Sn2PdCu5 [I4/mmm, tetragonal]
functional: PBEsol
mean atomic volume: 14.2 A^3/atom

Al5Rh2Ru3 [P2/m, monoclinic]
functional: MACE-MPA-0 (machine-learned potential)
remark: without LO-TO splitting
maximum zone-center phonon frequency (no LO-TO splitting): 335 1/cm